Calculated properties

[r2SCANh] Sn3GeO6 in R3 (remark: doubtful: it includes the strain energy of another functional's geometry): mixing enthalpy with respect to R-3 Sn2O3 and R-3 Ge2O3 = 46.20 meV per atom
[r2SCANh] SnGe3O6 in R3 (remark: doubtful: it includes the strain energy of another functional's geometry): mixing enthalpy with respect to R-3 Sn2O3 and R-3 Ge2O3 = 67.64 meV per atom